## IrO2 in P42/mnm
PET-OMAD-S (machine-learned potential) results
compression modulus: 287 GPa

## CsLi<sub>3</sub>S<sub>2</sub> in P-3m1
DFT-PBE results
compression modulus: 7 GPa